## Na4Be3Si3As2 (Pmm2)
HSE results
theoretical bandgap: 0.34 eV